[ωB97M-V//ωB97X-D3(BJ)] gaseous SiF2(NH3), name: amminedifluorosilicon: Si 3s component of the MO emptied upon vertical ionization = 45 %, Si 3p component of the MO emptied upon vertical ionization = 28 %, F 2p component of the MO emptied upon vertical ionization = 15 %, N 2p component of the MO emptied upon vertical ionization = 6 %, √⟨r²⟩ of the orbital emptied upon vertical ionization = 1.6 angstrom
[ωB97M-V//ωB97X-D3(BJ)] gaseous SiCl2(py), name: dichloro(pyridine)silicon: Si 3s component of the MO emptied upon vertical ionization = 33 %, Si 3p component of the MO emptied upon vertical ionization = 31 %, Cl 3p component of the MO emptied upon vertical ionization = 28 %, √⟨r²⟩ of the orbital emptied upon vertical ionization = 1.9 angstrom
[ωB97M-V//ωB97X-D3(BJ)] gaseous SiF(OH), name: fluoro(hydroxo)silicon: Si 3s component of the MO emptied upon vertical ionization = 51 %, Si 3p component of the MO emptied upon vertical ionization = 25 %, F 2p component of the MO emptied upon vertical ionization = 10 %, O 2p component of the MO emptied upon vertical ionization = 7 %, √⟨r²⟩ of the orbital emptied upon vertical ionization = 1.5 angstrom
[ωB97M-V//ωB97X-D3(BJ)] gaseous SiF2(NMe2), name: (dimethylamido)difluorosilicon: Si 3s component of the MO emptied upon vertical ionization = 29 %, Si 3p component of the MO emptied upon vertical ionization = 26 %, N 2p component of the MO emptied upon vertical ionization = 21 %, F 2p component of the MO emptied upon vertical ionization = 10 %, H 1s component of the MO emptied upon vertical ionization = 4 %, hole-orbital weight outside the occupied free-atom shells (vertical ionization) = 5 %
[ωB97M-V//ωB97X-D3(BJ)] gaseous SiF(OSiH3), name: fluoro(siloxo)silicon: Si 3s component of the MO emptied upon vertical ionization = 49 %, Si 3p component of the MO emptied upon vertical ionization = 30 %, F 2p component of the MO emptied upon vertical ionization = 10 %, O 2p component of the MO emptied upon vertical ionization = 7 %, √⟨r²⟩ of the orbital emptied upon vertical ionization = 1.6 angstrom
[ωB97M-V//ωB97X-D3(BJ)] gaseous SiClBr, name: bromochlorosilylene: Si 3s component of the MO emptied upon vertical ionization = 31 %, Br 4p component of the MO emptied upon vertical ionization = 28 %, Si 3p component of the MO emptied upon vertical ionization = 22 %, Cl 3p component of the MO emptied upon vertical ionization = 16 %, √⟨r²⟩ of the orbital emptied upon vertical ionization = 1.9 angstrom
[ωB97M-V//ωB97X-D3(BJ)] gaseous SiF2(OSiH3), name: difluoro(siloxo)silicon: Si 3s component of the MO emptied upon vertical ionization = 36 %, Si 3p component of the MO emptied upon vertical ionization = 31 %, F 2p component of the MO emptied upon vertical ionization = 14 %, O 2p component of the MO emptied upon vertical ionization = 11 %, hole-orbital weight outside the occupied free-atom shells (vertical ionization) = 6 %, √⟨r²⟩ of the orbital emptied upon vertical ionization = 1.5 angstrom